Calculated properties

With Slack's formula on r²SCAN's elastic constants, we obtain for BePdS$_{2}$ [P4$_{2}$/mmc] a phonon thermal conductivity at room temperature (Slack model) of 3.0 W m⁻¹ K⁻¹.
Calculations on silver tetrachloroaurate [C2/c] with r²SCAN+D4 yield a ρ of 5.08 g/cc and a ΔE vs. competing phases of 12 meV atom⁻¹.